Relaxed structures from a DFT study of Sc(Me-amd)3 adsorbed on Al/Sc-terminated Al3Sc(111) precovered with 10.3 Sc per nm²

They can include metastable forms and reference structures, such as a clean host or a free molecule. Learned potentials proposed many of the starting structures, and made any amorphous part.

A slab (Al84C12H27N6Sc50, net moment 0.5 μB), relaxed in rev-vdW-DF2 with the first 56 atoms held:
179
Lattice="15.3199 0 0 -7.66 13.2674 0 0 0 27.5" pbc="T T F"
Sc 0 0 6
Al 7.66 0 6
Al 2.736 0.948 6
Al 10.396 0.948 6
Sc 5.471 1.895 6
Al 13.131 1.895 6
Al 0.547 2.843 6
Al 8.207 2.843 6
Al 3.283 3.791 6
Sc 10.943 3.791 6
Al -1.641 4.738 6
Al 6.019 4.738 6
Sc 1.094 5.686 6
Al 8.754 5.686 6
Al -3.83 6.634 6
Al 3.83 6.634 6
Al -1.094 7.581 6
Sc 6.566 7.581 6
Al 1.641 8.529 6
Al 9.301 8.529 6
Sc -3.283 9.477 6
Al 4.377 9.477 6
Al -0.547 10.424 6
Al 7.113 10.424 6
Al -5.471 11.372 6
Sc 2.189 11.372 6
Al -2.736 12.32 6
Al 4.924 12.32 6
Al 6.019 0.316 8.364
Al 13.678 0.316 8.364
Al 1.094 1.264 8.364
Sc 8.754 1.264 8.364
Al 3.83 2.211 8.364
Al 11.49 2.211 8.364
Sc -1.094 3.159 8.364
Al 6.566 3.159 8.364
Al 1.641 4.107 8.364
Al 9.301 4.107 8.364
Sc 4.377 5.054 8.364
Al 12.037 5.054 8.364
Al -0.547 6.002 8.364
Al 7.113 6.002 8.364
Al 2.189 6.95 8.364
Sc 9.848 6.95 8.364
Al -2.736 7.897 8.364
Al 4.924 7.897 8.364
Sc 0 8.845 8.364
Al 7.66 8.845 8.364
Al -4.924 9.793 8.364
Al 2.736 9.793 8.364
Al -2.189 10.74 8.364
Sc 5.471 10.74 8.364
Al 0.547 11.688 8.364
Al 8.207 11.688 8.364
Sc -4.377 12.636 8.364
Al 3.283 12.636 8.364
Sc 12.048 0.631 10.745
Al -0.55 1.6 10.736
Al 7.096 1.572 10.741
Al 9.841 2.511 10.698
Al 12.595 3.473 10.715
Al -0.008 4.415 10.732
Al 10.384 5.394 10.715
Al 0.539 7.273 10.729
Al -4.398 8.201 10.724
Al -1.632 9.157 10.713
Al 1.094 10.103 10.739
Al 3.842 11.05 10.748
Al -3.842 11.078 10.729
Sc -1.101 11.996 10.743
Al 6.562 11.989 10.743
Al 1.647 12.943 10.742
Al -6.001 12.96 10.742
Al 4.378 0.644 10.764
Sc 2.184 2.538 10.775
Al 4.919 3.478 10.786
Sc 7.656 4.424 10.762
Al 2.759 5.366 10.763
Sc -2.195 6.322 10.752
Al 5.477 6.33 10.784
Al 8.188 7.279 10.787
Sc 3.282 8.212 10.754
Al 6.035 9.146 10.785
Sc 8.763 10.12 10.766
Sc 10.931 3.781 12.94
Sc -0.001 0.026 13
Al 8.256 2.75 13.023
Sc 1.041 5.683 13.007
Sc -3.291 9.466 12.956
Al 7.727 0.011 13.07
Al 2.73 0.916 13.139
Al 10.376 0.937 13.091
Al -1.659 4.683 13.108
Al 5.956 4.741 13.121
Al 8.83 5.753 13.102
Al -1.072 7.641 13.115
Al 1.575 8.519 13.114
Al 4.436 9.544 13.084
Al -0.552 10.384 13.104
Sc 2.201 11.342 13.083
Al -2.804 12.303 13.109
Al 4.954 12.296 13.122
Sc 5.493 1.863 13.172
Al 13.156 1.946 13.153
Al 0.466 2.864 13.176
Al 3.307 3.857 13.222
Al 3.797 6.601 13.155
Al 11.463 6.633 13.156
Al 9.331 8.496 13.153
Al 7.111 10.462 13.178
Al -5.448 11.406 13.21
Sc 6.553 7.584 13.284
Sc 7.748 4.297 15.319
Sc 8.768 1.269 15.419
Sc 3.298 8.367 15.427
Sc -1.087 12.083 15.428
Sc 12.022 0.638 15.48
Sc 2.153 2.526 15.512
Sc -2.106 6.276 15.486
Sc 0.029 8.93 15.516
Sc 5.44 10.76 15.506
Sc -4.291 12.766 15.532
Sc 4.53 5.215 15.583
Sc 9.904 7.001 15.6
Sc 8.792 9.994 15.598
Sc -1.21 3.254 15.65
Sc 11.033 3.89 15.82
Sc 1.363 5.807 15.833
Sc -3.381 9.52 15.826
Sc -7.591 13.207 15.862
Sc 2.196 11.481 16.051
Sc 5.461 2.376 16.214
Sc 7.014 7.233 16.482
N -2.273 4.762 17.013
N -4.986 8.755 17.05
N 7.098 3.604 17.371
N 5.77 5.701 17.352
C 8.934 8.416 17.395
C 5.743 4.265 17.469
C 12.406 3.573 17.562
H -1.707 6.779 17.605
H 8.248 10.526 17.707
Sc 9.145 4.922 17.814
H -3.056 9.224 17.944
H 6.58 1.539 17.965
H 8.273 1.987 18.045
C -1.952 5.768 18.039
N 8.729 7.076 17.974
H -1.027 2.609 18.077
N 11.052 3.912 18.052
C 7.267 2.413 18.206
C -4.099 8.901 18.22
C 8.282 9.526 18.221
H 4.534 2.643 18.395
H 5.63 7.565 18.37
C 13.293 2.808 18.525
C 5.425 6.48 18.549
H 7.233 9.301 18.475
C 4.842 3.707 18.564
H 3.895 4.263 18.578
H -1.059 5.5 18.631
H 10.439 1.935 18.678
H -2.815 5.917 18.715
H -3.945 7.943 18.741
H 12.879 1.825 18.79
H 4.347 6.464 18.784
H -4.445 9.669 18.932
C 10.54 2.981 19.044
H 8.818 9.73 19.168
H 7.131 2.59 19.29
H 9.516 3.291 19.381
H 5.993 6.165 19.445
C 8.754 7.002 19.447
H -1.831 3.371 19.46
H 5.281 3.733 19.581
H 8.658 5.938 19.794
H 9.68 7.389 19.902
H 7.896 7.508 19.921
H 11.141 2.979 19.97

A slab (Al84C12H27N6Sc50), relaxed in rev-vdW-DF2 with the first 56 atoms held:
179
Lattice="15.3199 0 0 -7.66 13.2674 0 0 0 27.5" pbc="T T F"
Sc 0 0 6
Al 7.66 0 6
Al 2.736 0.948 6
Al 10.396 0.948 6
Sc 5.471 1.895 6
Al 13.131 1.895 6
Al 0.547 2.843 6
Al 8.207 2.843 6
Al 3.283 3.791 6
Sc 10.943 3.791 6
Al -1.641 4.738 6
Al 6.019 4.738 6
Sc 1.094 5.686 6
Al 8.754 5.686 6
Al -3.83 6.634 6
Al 3.83 6.634 6
Al -1.094 7.581 6
Sc 6.566 7.581 6
Al 1.641 8.529 6
Al 9.301 8.529 6
Sc -3.283 9.477 6
Al 4.377 9.477 6
Al -0.547 10.424 6
Al 7.113 10.424 6
Al -5.471 11.372 6
Sc 2.189 11.372 6
Al -2.736 12.32 6
Al 4.924 12.32 6
Al 6.019 0.316 8.364
Al 13.678 0.316 8.364
Al 1.094 1.264 8.364
Sc 8.754 1.264 8.364
Al 3.83 2.211 8.364
Al 11.49 2.211 8.364
Sc -1.094 3.159 8.364
Al 6.566 3.159 8.364
Al 1.641 4.107 8.364
Al 9.301 4.107 8.364
Sc 4.377 5.054 8.364
Al 12.037 5.054 8.364
Al -0.547 6.002 8.364
Al 7.113 6.002 8.364
Al 2.189 6.95 8.364
Sc 9.848 6.95 8.364
Al -2.736 7.897 8.364
Al 4.924 7.897 8.364
Sc 0 8.845 8.364
Al 7.66 8.845 8.364
Al -4.924 9.793 8.364
Al 2.736 9.793 8.364
Al -2.189 10.74 8.364
Sc 5.471 10.74 8.364
Al 0.547 11.688 8.364
Al 8.207 11.688 8.364
Sc -4.377 12.636 8.364
Al 3.283 12.636 8.364
Sc 12.03 0.638 10.731
Sc 2.191 2.531 10.737
Al 9.841 2.519 10.737
Al 4.934 3.478 10.727
Al 12.604 3.473 10.733
Al -0.013 4.407 10.74
Sc 7.667 4.419 10.744
Al 2.751 5.382 10.716
Al 10.389 5.382 10.736
Al 5.481 6.331 10.75
Al 0.545 7.277 10.737
Al -4.378 8.211 10.745
Al -1.636 9.152 10.739
Sc 8.76 10.107 10.747
Al 3.842 11.063 10.738
Al 1.636 12.96 10.731
Al 4.371 0.62 10.751
Al -0.541 1.564 10.767
Al 7.114 1.574 10.752
Sc -2.19 6.31 10.753
Al 8.206 7.269 10.752
Sc 3.281 8.225 10.757
Al 6.023 9.171 10.762
Al 1.089 10.105 10.751
Al -3.835 11.06 10.767
Sc -1.098 11.997 10.763
Al 6.581 12.02 10.774
Al -6.036 12.949 10.776
Sc 10.961 3.797 13.011
Al 3.33 3.852 13.03
Sc 1.128 5.683 13.001
Sc 2.203 11.408 13.049
Al 7.687 0.047 13.113
Al 2.759 0.89 13.07
Al 10.365 0.986 13.124
Sc 5.461 1.908 13.066
Al 13.154 1.939 13.081
Al 8.235 2.803 13.141
Al 0.492 2.876 13.094
Al 5.97 4.757 13.081
Al 8.786 5.703 13.119
Al 3.854 6.599 13.114
Al 11.414 6.625 13.104
Al -1.047 7.569 13.114
Sc 6.573 7.591 13.133
Al 9.313 8.506 13.133
Sc -3.248 9.434 13.085
Al 4.393 9.514 13.127
Al -0.513 10.375 13.12
Al 7.065 10.44 13.11
Al 4.935 12.322 13.082
Al -1.605 4.698 13.171
Al 1.586 8.552 13.178
Al -5.461 11.347 13.17
Al -2.808 12.314 13.154
Sc 0.008 0.02 13.271
Sc 2.245 2.595 15.335
Sc 4.353 4.953 15.449
Sc 5.369 10.834 15.446
Sc 12.12 0.682 15.535
Sc 8.746 1.208 15.511
Sc -1.084 2.962 15.535
Sc 7.583 4.446 15.457
Sc -2.307 6.36 15.482
Sc 9.793 6.948 15.494
Sc 3.291 8.185 15.516
Sc -0.193 8.821 15.519
Sc -1.082 11.994 15.456
Sc -4.53 12.703 15.525
Sc 8.648 10.055 15.626
Sc 10.718 3.877 15.875
Sc 0.913 5.658 15.859
Sc 5.528 1.849 16.004
Sc 2.096 10.984 15.953
Sc -3.503 9.813 16.051
Sc 6.287 7.685 16.217
Sc 7.61 13.102 16.524
N 13.859 1.441 17.099
N 4.036 9.891 17.053
N -5.7 12.442 17.3
C -5.324 11.027 17.43
C 13.127 0.197 17.548
H 11.067 1.029 17.539
C 4.404 8.519 17.502
H -0.673 3.377 17.661
H 2.32 7.852 17.664
H -3.16 11.275 17.768
H 3.178 11.704 17.759
N 8.85 10.235 17.886
C -1.18 2.474 18.112
H 5.915 6.365 18.067
Sc 6.784 10.408 18.098
C 3.273 10.639 18.068
C 11.852 0.623 18.248
N 5.698 8.522 18.177
H 2.24 10.236 18.249
C -4.054 10.779 18.247
C 3.273 7.828 18.257
N 6.313 12.503 18.271
H 1.385 0.872 18.44
H -3.822 9.696 18.383
H 3.485 6.77 18.455
H 9.545 8.265 18.483
H 13.24 2.873 18.61
C -5.674 13.211 18.554
H 2.999 0.294 18.825
C 5.991 7.236 18.797
H 3.712 13.079 18.802
H -0.465 2.138 18.882
C 9.068 9.186 18.879
H 12.004 1.449 18.966
H 3.767 10.677 19.057
H 7.012 7.209 19.201
H 3.014 8.319 19.216
H 8.085 8.853 19.288
H -4.074 11.198 19.268
H -6.089 12.635 19.402
H 5.287 6.967 19.602
C 6.47 12.698 19.72
H 9.641 9.535 19.756
H 14.803 0.256 20.015
H 6.922 11.781 20.176
H 5.504 12.848 20.235

A slab (Al84C12H27N6Sc50, net moment 0.7 μB), relaxed in rev-vdW-DF2 with the first 56 atoms held:
179
Lattice="15.3199 0 0 -7.66 13.2674 0 0 0 27.5" pbc="T T F"
Sc 0 0 6
Al 7.66 0 6
Al 2.736 0.948 6
Al 10.396 0.948 6
Sc 5.471 1.895 6
Al 13.131 1.895 6
Al 0.547 2.843 6
Al 8.207 2.843 6
Al 3.283 3.791 6
Sc 10.943 3.791 6
Al -1.641 4.738 6
Al 6.019 4.738 6
Sc 1.094 5.686 6
Al 8.754 5.686 6
Al -3.83 6.634 6
Al 3.83 6.634 6
Al -1.094 7.581 6
Sc 6.566 7.581 6
Al 1.641 8.529 6
Al 9.301 8.529 6
Sc -3.283 9.477 6
Al 4.377 9.477 6
Al -0.547 10.424 6
Al 7.113 10.424 6
Al -5.471 11.372 6
Sc 2.189 11.372 6
Al -2.736 12.32 6
Al 4.924 12.32 6
Al 6.019 0.316 8.364
Al 13.678 0.316 8.364
Al 1.094 1.264 8.364
Sc 8.754 1.264 8.364
Al 3.83 2.211 8.364
Al 11.49 2.211 8.364
Sc -1.094 3.159 8.364
Al 6.566 3.159 8.364
Al 1.641 4.107 8.364
Al 9.301 4.107 8.364
Sc 4.377 5.054 8.364
Al 12.037 5.054 8.364
Al -0.547 6.002 8.364
Al 7.113 6.002 8.364
Al 2.189 6.95 8.364
Sc 9.848 6.95 8.364
Al -2.736 7.897 8.364
Al 4.924 7.897 8.364
Sc 0 8.845 8.364
Al 7.66 8.845 8.364
Al -4.924 9.793 8.364
Al 2.736 9.793 8.364
Al -2.189 10.74 8.364
Sc 5.471 10.74 8.364
Al 0.547 11.688 8.364
Al 8.207 11.688 8.364
Sc -4.377 12.636 8.364
Al 3.283 12.636 8.364
Al 4.374 0.634 10.706
Al -0.552 1.601 10.729
Al 7.132 1.579 10.743
Sc 2.188 2.539 10.737
Al 12.592 3.472 10.741
Al 0 4.418 10.738
Al 2.746 5.365 10.733
Al 10.404 5.382 10.743
Al 5.477 6.306 10.742
Al 0.531 7.301 10.742
Sc 3.274 8.212 10.749
Al 6.009 9.154 10.742
Sc 8.735 10.096 10.716
Sc -1.093 12.013 10.736
Al 6.547 11.994 10.733
Al -6.008 12.944 10.702
Sc 12.046 0.637 10.762
Al 9.851 2.522 10.762
Al 4.93 3.48 10.761
Sc 7.673 4.418 10.759
Sc -2.174 6.316 10.761
Al 8.209 7.258 10.769
Al -4.364 8.224 10.791
Al -1.651 9.172 10.816
Al 1.085 10.121 10.774
Al -3.837 11.012 10.751
Al 3.824 11.07 10.754
Al 1.659 12.944 10.756
Sc 0.037 0.017 12.98
Al 2.734 0.918 13.022
Sc 1.087 5.717 13.005
Al 4.423 9.547 13.038
Al -5.49 11.386 13.041
Al -2.875 12.307 12.979
Al 7.728 0.06 13.068
Al 10.367 0.985 13.145
Sc 5.469 1.825 13.056
Sc 10.976 3.811 13.062
Al -1.588 4.66 13.11
Al 5.984 4.695 13.13
Al 8.803 5.739 13.114
Al 3.831 6.539 13.056
Al 11.461 6.646 13.094
Sc 6.516 7.571 13.123
Al 9.288 8.464 13.114
Al 1.592 8.574 13.11
Al 7.076 10.448 13.088
Al 13.169 1.887 13.191
Al 8.238 2.8 13.173
Al 0.539 2.861 13.177
Al 3.317 3.814 13.2
Al -1.042 7.667 13.174
Al -0.552 10.439 13.171
Sc 2.22 11.397 13.174
Al 4.987 12.3 13.175
Sc -3.326 9.484 13.373
Sc 3.431 8.189 15.34
Sc -1.383 12.356 15.339
Sc -2.194 6.238 15.42
Sc 8.766 10.089 15.419
Sc -4.478 12.657 15.386
Sc 2.312 2.333 15.515
Sc -1.103 3.143 15.548
Sc 7.718 4.523 15.464
Sc 4.481 5.201 15.5
Sc 9.974 6.951 15.498
Sc 5.491 10.582 15.463
Sc 11.876 0.544 15.59
Sc 8.781 1.168 15.554
Sc 0.133 8.981 15.575
Sc 1.217 5.429 15.841
Sc 7.4 13.157 15.804
Sc 5.521 2.163 15.977
Sc 10.854 3.455 16.007
Sc 6.748 7.586 16.101
Sc 2.059 11.396 16.345
Sc -2.528 9.645 16.663
N 3.682 1.168 16.839
N 10.299 1.626 17.146
C -3.137 13.204 17.106
N 5.949 0.235 17.279
C 10.488 0.173 17.453
N 0.838 9.858 17.53
H 12.713 0.315 17.637
H 2.297 2.606 17.681
C -0.483 9.174 17.81
H 0.369 7.177 17.901
Sc -0.28 11.828 17.889
C 2.985 1.769 17.996
H -4.812 12.079 17.958
H 6.144 2.262 18.121
H 10.104 3.583 18.063
H 2.89 10.025 18.107
N 1.702 12.744 18.075
C -3.772 12.378 18.219
C 4.145 13.232 18.207
C 10.186 2.492 18.332
C 6.269 1.156 18.378
H 2.212 8.437 18.399
C 1.948 9.51 18.431
H -3.2 11.456 18.392
H 4.328 12.171 18.436
H 2.336 1.061 18.534
H -1.281 7.294 18.537
C -0.315 7.822 18.487
N -1.466 10.049 18.466
H 7.338 1.093 18.654
H 3.664 2.259 18.716
H 9.249 2.316 18.888
H 11.042 2.41 19.024
H 11.866 0.536 19.152
H -3.849 12.904 19.193
H 5.647 0.991 19.276
H 0.097 7.873 19.515
H 1.769 9.793 19.487
C 1.724 12.641 19.539
C -1.755 9.825 19.891
H 2.554 12.029 19.937
H 0.796 12.138 19.923
H 9.411 0.356 20.043
H -2.197 8.834 20.096
H -2.482 10.579 20.236
H -0.855 9.917 20.531

A slab (Al84C12H27N6Sc50), relaxed in rev-vdW-DF2 with the first 56 atoms held:
179
Lattice="15.3199 0 0 -7.66 13.2674 0 0 0 27.5" pbc="T T F"
Sc 0 0 6
Al 7.66 0 6
Al 2.736 0.948 6
Al 10.396 0.948 6
Sc 5.471 1.895 6
Al 13.131 1.895 6
Al 0.547 2.843 6
Al 8.207 2.843 6
Al 3.283 3.791 6
Sc 10.943 3.791 6
Al -1.641 4.738 6
Al 6.019 4.738 6
Sc 1.094 5.686 6
Al 8.754 5.686 6
Al -3.83 6.634 6
Al 3.83 6.634 6
Al -1.094 7.581 6
Sc 6.566 7.581 6
Al 1.641 8.529 6
Al 9.301 8.529 6
Sc -3.283 9.477 6
Al 4.377 9.477 6
Al -0.547 10.424 6
Al 7.113 10.424 6
Al -5.471 11.372 6
Sc 2.189 11.372 6
Al -2.736 12.32 6
Al 4.924 12.32 6
Al 6.019 0.316 8.364
Al 13.678 0.316 8.364
Al 1.094 1.264 8.364
Sc 8.754 1.264 8.364
Al 3.83 2.211 8.364
Al 11.49 2.211 8.364
Sc -1.094 3.159 8.364
Al 6.566 3.159 8.364
Al 1.641 4.107 8.364
Al 9.301 4.107 8.364
Sc 4.377 5.054 8.364
Al 12.037 5.054 8.364
Al -0.547 6.002 8.364
Al 7.113 6.002 8.364
Al 2.189 6.95 8.364
Sc 9.848 6.95 8.364
Al -2.736 7.897 8.364
Al 4.924 7.897 8.364
Sc 0 8.845 8.364
Al 7.66 8.845 8.364
Al -4.924 9.793 8.364
Al 2.736 9.793 8.364
Al -2.189 10.74 8.364
Sc 5.471 10.74 8.364
Al 0.547 11.688 8.364
Al 8.207 11.688 8.364
Sc -4.377 12.636 8.364
Al 3.283 12.636 8.364
Al 4.357 0.619 10.75
Sc 12.039 0.643 10.746
Al 7.115 1.577 10.747
Al 4.925 3.474 10.723
Al -0.011 4.405 10.744
Sc 7.666 4.426 10.746
Al 2.744 5.37 10.717
Al 10.396 5.381 10.743
Al 5.472 6.318 10.726
Al 0.548 7.277 10.735
Al 8.215 7.272 10.744
Al -4.384 8.21 10.743
Al -1.622 9.158 10.711
Al 6.024 9.171 10.744
Al -3.842 11.069 10.745
Al 3.821 11.061 10.749
Al 6.579 12.004 10.747
Al 1.64 12.956 10.742
Al -0.547 1.577 10.762
Sc 2.183 2.518 10.761
Al 9.846 2.533 10.751
Al 12.59 3.488 10.755
Sc -2.19 6.322 10.757
Sc 3.287 8.216 10.751
Al 1.103 10.118 10.755
Sc 8.765 10.098 10.773
Sc -1.106 12.002 10.756
Al -6.031 12.94 10.774
Sc 5.431 1.904 13.042
Al 3.334 3.856 13.048
Sc 1.119 5.681 13.001
Sc 6.555 7.576 13.048
Sc -3.227 9.476 12.991
Al 4.927 12.262 13.04
Al 7.671 0.061 13.095
Al 2.731 0.854 13.138
Al 10.357 1 13.093
Al 13.155 1.972 13.109
Al 8.212 2.785 13.12
Sc 10.933 3.846 13.081
Al 5.995 4.74 13.087
Al 8.779 5.762 13.101
Al 3.858 6.58 13.096
Al 11.422 6.69 13.125
Al -1.049 7.587 13.104
Al 4.385 9.49 13.128
Al -0.511 10.357 13.073
Al 7.106 10.404 13.144
Sc 2.181 11.408 13.138
Sc 7.618 13.259 13.149
Al 0.503 2.858 13.156
Al -1.602 4.7 13.151
Al 1.597 8.535 13.151
Al -5.459 11.356 13.219
Al -2.796 12.322 13.161
Al 9.309 8.561 13.308
Sc 12.102 0.618 15.414
Sc 2.351 2.604 15.392
Sc 7.711 4.419 15.443
Sc 5.41 10.812 15.392
Sc -0.975 11.949 15.417
Sc 8.797 1.169 15.471
Sc 4.422 4.975 15.454
Sc -2.244 6.349 15.466
Sc 3.29 8.123 15.508
Sc -0.12 8.831 15.49
Sc -1.113 3.078 15.57
Sc 9.838 6.79 15.555
Sc -4.389 12.618 15.616
Sc 8.595 10.354 15.838
Sc 1.013 5.675 15.874
Sc -3.582 9.531 15.88
Sc 5.602 1.842 15.955
Sc 11.163 3.515 16.028
Sc 6.406 7.867 16.007
Sc 0.135 0.224 16.231
Sc 2.44 11.013 16.17
N 12.597 2.077 17.084
N -4.585 10.917 17.143
N 4.702 8.473 17.177
C 14.012 1.743 17.446
C 3.696 9.482 17.43
N 4.288 10.858 17.489
C -5.705 11.827 17.452
H -0.663 3.861 17.637
H 10.672 2.588 17.946
H -2.861 9.872 17.933
N 8.416 11.122 17.89
H 3.305 0.214 18.009
Sc 6.353 11.58 17.974
N 14.252 0.443 18.073
H 6.147 7.186 18.134
H 2.648 12.219 18.091
C 11.746 2.411 18.246
C -0.661 2.893 18.216
C -3.716 10.522 18.273
C 5.26 7.833 18.374
H 2.354 8.132 18.432
C 3.656 11.804 18.421
C -5.27 12.963 18.376
H 1.617 0.476 18.471
H 0.392 2.686 18.457
H 4.267 12.727 18.493
C 2.746 9.152 18.577
H 1.856 9.812 18.593
H -3.205 11.383 18.733
H 12.084 3.298 18.815
H 11.643 1.566 18.947
H 4.555 7.139 18.863
H 8.932 9.318 18.96
H 5.608 8.574 19.121
H -4.24 9.944 19.05
C 8.484 10.316 19.115
H -1.183 3.161 19.154
H 3.498 11.394 19.432
H -5.033 12.607 19.399
C 14.406 0.427 19.529
H 7.445 10.104 19.488
H 3.209 9.202 19.585
H 0.058 0.806 19.895
H 9 10.828 19.948
H 6.687 12.644 19.932
H 13.604 0.977 20.051

A slab (Al84C12H27N6Sc50, net moment 0.1 μB), relaxed in rev-vdW-DF2 with the first 56 atoms held:
179
Lattice="15.3199 0 0 -7.66 13.2674 0 0 0 27.5" pbc="T T F"
Sc 0 0 6
Al 7.66 0 6
Al 2.736 0.948 6
Al 10.396 0.948 6
Sc 5.471 1.895 6
Al 13.131 1.895 6
Al 0.547 2.843 6
Al 8.207 2.843 6
Al 3.283 3.791 6
Sc 10.943 3.791 6
Al -1.641 4.738 6
Al 6.019 4.738 6
Sc 1.094 5.686 6
Al 8.754 5.686 6
Al -3.83 6.634 6
Al 3.83 6.634 6
Al -1.094 7.581 6
Sc 6.566 7.581 6
Al 1.641 8.529 6
Al 9.301 8.529 6
Sc -3.283 9.477 6
Al 4.377 9.477 6
Al -0.547 10.424 6
Al 7.113 10.424 6
Al -5.471 11.372 6
Sc 2.189 11.372 6
Al -2.736 12.32 6
Al 4.924 12.32 6
Al 6.019 0.316 8.364
Al 13.678 0.316 8.364
Al 1.094 1.264 8.364
Sc 8.754 1.264 8.364
Al 3.83 2.211 8.364
Al 11.49 2.211 8.364
Sc -1.094 3.159 8.364
Al 6.566 3.159 8.364
Al 1.641 4.107 8.364
Al 9.301 4.107 8.364
Sc 4.377 5.054 8.364
Al 12.037 5.054 8.364
Al -0.547 6.002 8.364
Al 7.113 6.002 8.364
Al 2.189 6.95 8.364
Sc 9.848 6.95 8.364
Al -2.736 7.897 8.364
Al 4.924 7.897 8.364
Sc 0 8.845 8.364
Al 7.66 8.845 8.364
Al -4.924 9.793 8.364
Al 2.736 9.793 8.364
Al -2.189 10.74 8.364
Sc 5.471 10.74 8.364
Al 0.547 11.688 8.364
Al 8.207 11.688 8.364
Sc -4.377 12.636 8.364
Al 3.283 12.636 8.364
Sc 12.055 0.623 10.695
Al -0.541 1.594 10.71
Al 9.839 2.533 10.704
Al 12.593 3.478 10.711
Al -0.012 4.435 10.739
Al 0.54 7.275 10.744
Al 8.213 7.26 10.749
Al 6.015 9.177 10.709
Al 1.076 10.096 10.74
Al 3.844 11.045 10.713
Al 6.58 11.997 10.73
Al -5.983 12.96 10.745
Al 1.637 12.951 10.709
Al 4.395 0.637 10.802
Al 7.097 1.591 10.777
Sc 2.193 2.535 10.771
Al 4.936 3.469 10.804
Sc 7.661 4.44 10.781
Al 2.75 5.361 10.755
Al 10.381 5.375 10.752
Sc -2.204 6.324 10.763
Al 5.466 6.301 10.756
Al -4.383 8.209 10.75
Sc 3.281 8.207 10.76
Al -1.657 9.164 10.773
Sc 8.763 10.109 10.756
Al -3.826 11.056 10.785
Sc -1.095 11.996 10.754
Sc 0.018 0.051 13.003
Al 10.424 0.912 12.955
Al 13.161 1.92 13.024
Sc 10.957 3.719 13.031
Sc 1.097 5.706 13.043
Sc 6.531 7.652 13.006
Sc 2.222 11.379 13.003
Al 7.751 0.021 13.098
Al 8.254 2.814 13.093
Al 0.396 2.908 13.056
Al 3.853 6.569 13.135
Al 11.374 6.574 13.117
Al -1.038 7.646 13.11
Al 9.272 8.439 13.087
Al 1.579 8.568 13.124
Al 4.399 9.535 13.084
Al 7.09 10.478 13.107
Al -5.442 11.432 13.142
Al 4.984 12.256 13.075
Al 2.762 0.925 13.158
Al 3.305 3.826 13.175
Al -1.664 4.746 13.158
Al 5.99 4.781 13.232
Sc -3.328 9.408 13.169
Al -0.54 10.442 13.212
Al -2.752 12.302 13.186
Sc 5.52 1.883 13.282
Al 8.716 5.657 13.428
Sc 12.074 0.643 15.387
Sc 9.136 1.304 15.36
Sc 1.863 2.579 15.382
Sc -2.252 6.505 15.45
Sc 3.285 8.217 15.437
Sc 8.759 10.032 15.437
Sc -1.442 3.11 15.538
Sc 0.005 8.826 15.534
Sc 5.492 10.631 15.483
Sc 4.322 5.017 15.629
Sc 10.026 7.215 15.551
Sc -1.042 12.271 15.627
Sc -4.377 12.678 15.561
Sc 7.386 3.998 15.651
Sc 6.719 7.024 15.848
Sc 10.77 4.072 15.923
Sc 0.915 5.657 15.95
Sc 2.075 11.347 15.886
Sc 7.659 13.018 15.87
Sc -3.109 9.929 16.171
Sc 4.831 2.017 16.416
N 12.102 2.459 16.848
C 10.867 1.619 17.085
N 6.271 5.296 17.12
N 9.612 2.421 17.202
N 4.047 0.119 17.398
C 5.457 4.098 17.464
C -2.676 12.265 17.48
Sc 7.487 1.236 17.686
H -1.444 3.308 17.752
N -1.323 12.743 17.786
H 3.601 5.239 17.85
H 7.303 7.029 17.926
C 12.931 2.765 18.032
N 6.206 2.934 17.974
H 10.298 4.321 18.071
H -4.157 10.747 18.057
H 4.256 13.249 18.096
H 10.161 0.012 18.335
C 11.052 0.658 18.256
C 9.643 3.409 18.281
C 4.273 4.492 18.347
C 6.732 6.111 18.258
H -2.43 10.259 18.395
C -3.147 11.116 18.379
H 2.938 1.515 18.523
H 8.644 3.839 18.454
H -0.198 11.028 18.488
H 13.269 1.863 18.567
H 3.635 3.631 18.594
C 3.473 0.557 18.672
H 12.444 3.449 18.749
C -0.525 12.043 18.793
H 7.474 5.592 18.886
H 5.913 6.489 18.891
H 0.433 12.599 18.963
H -4.943 13.122 19.071
H 11.211 1.147 19.239
H 10.034 3.002 19.231
H 4.573 4.973 19.298
C 6.348 2.865 19.44
H -3.287 11.388 19.44
H 4.249 0.701 19.453
H 7.02 2.018 19.751
H -1.025 11.98 19.778
H 6.806 3.767 19.878
H 5.396 2.666 19.96
